Simulation summary

Compound  Case  Theory  Remark  Offset of the highest occupied level from that of the polar Pca2_1 film, aligned at the anions [eV]  Anion-aligned conduction band edge, with the polar Pca21 film's conduction band edge as zero [eV]
Ti:ZrO<sub>2</sub> in the antipolar Pbca phase, 6.25 cation% Ti  epitaxially strained to the (001) plane of the polar phase at +1% biaxial strain, in its own lowest-energy orientation, single Zr<sub>30</sub>Ti<sub>2</sub>O<sub>64</sub> SQS  HSE06 on r2SCAN+rVV10 geometries  not checked against measurements  -0.11  -0.18
ZrO<sub>2</sub> + 6.25 at.% Gd (cation basis), orthorhombic Pbca, antipolar, with 1.56% of O sites empty to balance the dopant charge  epitaxially strained to the (001) plane of the polar phase at -1% biaxial strain, in its own lowest-energy orientation, single Zr<sub>30</sub>Gd<sub>2</sub>O<sub>63</sub> SQS  HSE06 on r2SCAN+rVV10 geometries  not checked against measurements; 4f levels left out  -0.10  -0.28
Hf<sub>0.5</sub>Zr<sub>0.5</sub>O<sub>2</sub> + 6.25 at.% Al (cation basis), orthorhombic Pbca, antipolar, with 1.56% of O sites empty to balance the dopant charge  epitaxially strained to the (001) plane of the polar phase at 0% biaxial strain, in its own lowest-energy orientation, single Hf<sub>15</sub>Zr<sub>15</sub>Al<sub>2</sub>O<sub>63</sub> SQS  HSE06 on r2SCAN+rVV10 geometries  not checked against measurements  0.00  0.14
ZrO<sub>2</sub> + 6.25 at.% Sc (cation basis), orthorhombic Pbca, antipolar, with 1.56% of O sites empty to balance the dopant charge  epitaxially strained to the (001) plane of the polar phase at +1% biaxial strain, in its own lowest-energy orientation, single Zr<sub>30</sub>Sc<sub>2</sub>O<sub>63</sub> SQS  HSE06 on r2SCAN+rVV10 geometries  not checked against measurements  -0.11  -0.02